r²SCAN ΔSCF on r²SCAN+rVV10 geometries run on hydroxylated monoclinic ZrO2(-111), with 4.5 bridging OH per nm², C atom (bonded to 2 H, C and Si) of intact adsorbed Si(nPr)(OMe)3, coverage 0.75 per nm² (remark: not checked against measurements; a bond of the surface opens) finished: core-level C 1s binding-energy shift (relative to C bonded to 2 H, C and Si in gaseous Si(nPr)(OMe)3) = -0.60 eV, initial-state part of the C 1s shift (relative to C bonded to 2 H, C and Si in gaseous Si(nPr)(OMe)3) = 0.49 eV, final-state (screening) part of the C 1s shift (relative to C bonded to 2 H, C and Si in gaseous Si(nPr)(OMe)3) = -1.09 eV
rev-vdW-DF2 run on SiH3CH2CHCH2* on Co/Si-terminated CoSi2(110) (remark: this method missed its lab check on binding energies) finished: Gibbs free energy change on adsorption (harmonic) at 200 °C and 10 Pa = 0.03 eV, Gibbs free energy change on adsorption (harmonic) at 300 °C and 10 Pa = 0.31 eV, Gibbs free energy change on adsorption (harmonic) at 400 °C and 10 Pa = 0.59 eV
PBE0-D3(BJ)//ωB97X-D3(BJ) run on ligand-exchange reaction AlHCl2 + AlH3 → AlH2Cl + AlH2Cl in the gas phase (remark: not checked against measurements) finished: ΔH of reaction at 298 K = -6.2 kJ/mol
r²SCAN+rVV10 run on β-Si3N4(0001) with 6.0 NH2 and 6.0 NH per nm², band of the free N-H stretch of hydrogen-bonded NH2 bonded to Hf and Si (one mode per cell) at the reacting site after the step N-HfCl2(NH2)* + NH3 → N-HfCl(NH2)2* + HCl (earlier: HfCl4 binds at N-H and loses Cl as HCl, then NH3 replaces the grafted group's Cl with NH2, releasing HCl), 1.5 nm² cell (remark: such values missed their lab check in r2SCAN+rVV10; the product may have lower forms; rough for a hydrogen-bonded group) finished: anharmonic frequency (Morse estimate) = 3302 1/cm
r²SCAN on HSE06 geometries run on gallium mononitride (GaN), gallium-site tantalum, charge +1, spin 1/2, about Cs symmetry, nucleus: Ga with 4 N at 1.94 to 1.98 Å, 3.28 Å from the atom with the most spin, mean of 2 alike finished: e²qQ/h for ⁶⁹Ga = 11.7 MHz, local spin population from Voronoi analysis = 0.008 electrons
RPBE on r²SCAN geometries run on ruthenium monosilicide (RuSi) in Pm-3m, vacancy-assisted vanadium migration, Si-substitutional, in a pair with V_Si, rich limits at Δμi = 0 or zero vacancy formation energy, whichever is reached first, without other compounds (remark: the same calculation in r2SCAN missed its lab check; the lone guest isn't fully relaxed; a moment differs between the k-meshes; diffusion in real samples may be far faster) finished: activation energy of diffusion with equilibrium vacancies, Ru-rich = 3.42 eV, activation energy of diffusion with equilibrium vacancies, Si-rich = 3.89 eV
PBE0-D3(BJ)/SMD//B3LYP-D4 run on aqueous cleavage of the Ge-O bond of GeH2(GeH3)-OH (a cluster model of germanium) by HF with H3O⁺, microsolvated by 3 additional H2O, c(preassociated etchant) = 1 mol/L, associative path (remark: this method missed its lab check) finished: Gibbs free energy of the reactant complex relative to the separated reactants at 25 °C = 16.4 kJ/mol
r²SCAN run on body-centered cubic elemental tantalum, cobalt on a lattice site adjacent to a single vacancy, ground-state configuration along the migration path (remark: the same calculation in PBEsol missed its lab check) finished: lowest eigenvalue of the elastic dipole tensor (positive for lattice expansion) = -19.8 eV, middle principal value of the elastic dipole tensor Pij (positive = expands the crystal) = -19.7 eV, maximum eigenvalue of the elastic dipole tensor Pij (positive = expansive) = -19.7 eV
GGA-PBEsol run on Ga/Y co-substituted wurtzite AlN with cation-site fractions of 16.7% Ga and 16.7% Y, no applied stress, one quasirandom Al32Ga8Y8N48 supercell, single-domain homogeneous reversal by way of the h-BN-type structure finished: spontaneous polarization Ps (half the switched charge along c) = 119.7 μC cm⁻²
LC-ωPBE-D3(BJ)/SMD//B3LYP-D4 run on the aqueous cleavage of the Ge-H bond of Ge(GeH3)3-H (a cluster model of germanium) by water (helped by H3PO4), 3 further explicit waters, etchant at 1 mol/L, direct path with no adduct (remark: this method missed its lab check; ωB97M-V's barriers for Ge and SiGe are far above those from measured etch rates) finished: ΔG‡(25 °C, largest rise from reactants or any earlier minimum) = 157.2 kJ/mol, per-bond log10 TST rate (rate in s⁻¹) for 1 M etchant at T = 25 °C = -14.8
ωB97M-V/SMD//B3LYP-D4 run on the aqueous oxidation of the Ge-S bond of GeH2(OH)-SGeH3 (a cluster model of GeS2) by H2O2, 3 further explicit waters, etchant at 1 mol/L, multistep oxidation (remark: this method missed its lab check; B3LYP-D4 and ωB97M-V disagree, so the saddle may be misplaced; probably too high, as this functional overestimates saddles with a long O-O bond) finished: per-bond log10 TST rate (rate in s⁻¹) for 1 M etchant at T = 25 °C = -14.7, log_10 of the per-bond second-order Eyring rate constant (M⁻¹ s⁻¹) at 25 °C in the dilute limit = -14.7
CCSD(T)//ωB97X-D3(BJ) run on WOF4 + AlI3 → WOF3I + AlFI2 (gas-phase ligand exchange) (remark: not checked against measurements) finished: ΔH of reaction at 298 K = 0.6 kJ/mol
r²SCAN run on Ga dangling bond with three N back-bonds plus an added F atom near the interface between SiO2 and GaN(1-100), within GaN, 0.7 Å from interface no. 2 (remark: one site in one model; the site was built around H, so may be tight; a lower structure may be missing; not checked against measurements) finished: F binding energy at fixed charge state q = 0 (free-atom reference, positive = bound) = 5.32 eV, energy cost of removing the bound F as a free atom with the Fermi energy at the valence band edge Ev of GaN = 3.08 eV, BE w.r.t. free F atom (positive = bound, midgap EF in GaN) = 4.26 eV, fluorine binding energy referenced to the isolated atom in the n-type limit (Fermi energy at the CBM of GaN, positive if favorable) = 5.32 eV
PBEsol ΔSCF on r²SCAN+rVV10 geometries run on bare AlN(10-10), W atom (in C6O5W; bonded to 6 C, and to Al of the surface) of reacted W(CO)6 (split into C6O5W (on Al and N) and O (on Al)), coverage 1.08 per nm² (remark: its lab check passed, but had no case like this; its calibration, in a metal, may not carry over; other products may be lower; less sure for a transition metal in a compound) finished: W 4f7/2 core-level binding energy (CLBE, from the surface's pre-adsorption vacuum level, aligned to one measured peak) = 36.59 eV
r²SCAN run on IrSi in Pnma, S trapped at a vacancy of Si, S next to 6 Ir and 2 Si, including the vacancy's formation, S taken from S2 gas, removed Si referred to the pure element (remark: not checked against measurements) finished: solution energy without ZPE correction = 1.27 eV, ZPE-corrected solution energy = 1.30 eV
r²SCAN on HSE06 geometries run on zircon-type hafnium(IV) silicate, hafnium-site manganese, charge +2, spin 5/2, about Cs symmetry, nucleus: Mn with 6 O at 1.85 to 2.07 Å, part of the defect and with the most spin finished: local spin population from Voronoi analysis = 2.879 electrons